DFT results

Crystal  Case  Theory  Remark  Result
a free-standing (100) film of 6 cation layers cut from monoclinic (P21/c) Hf0.5Zr0.5O2  Hf and Zr in alternate planes, with 2 × (O added as a peroxide) on each face per 27 Å² cell  one-shot HSE06 on r²SCAN+rVV10 orbitals and geometries  not checked against measurements; the k-mesh can miss a band edge  average bulk-based EA of the two surfaces 4.50 eV
Pbcn HfO₂ (110) slab in vacuum (4 cation layers)  planes indexed using lattice constants 4.9, 5.7, 5.2 Å, after adsorption of 2 H₂O on each face of the 39 Å² cell  r²SCAN+rVV10  not checked against measurements; sensitive to the arrangement of H; the k-mesh can miss a band edge  average bulk-based EA of the two surfaces 2.01 eV
a free-standing (101) film of 4 cation layers cut from polar orthorhombic (Pca21) ZrO2  polar axis c, with 1 × (F⁻ added on the positive face and O replaced by F on the negative face) per 37 Å² cell  r²SCAN+rVV10  not checked against measurements; the k-mesh can miss a band edge  bulk-based EA of the positively polarized surface 2.78 eV; electron affinity from the bulk CBM at the negative polar surface 3.47 eV
freestanding anatase-phase (I41/amd) TiO₂ nanosheet with (001) faces and 3 cation layers  before adsorption  r²SCAN+rVV10  not checked against measurements; the k-mesh can miss a band edge  average bulk-based EA of the two surfaces 4.74 eV
freestanding corundum-type Al₂O₃ (α phase, R3̄c) nanosheet with (011̄2) faces and a thickness of 8 cation layers  orientation given in the axes of a 4.8 × 4.8 × 13.0 Å cell, both faces clean  r²SCAN+rVV10  not checked against measurements; the k-mesh can miss a band edge  average bulk-based EA of the two surfaces 0.10 eV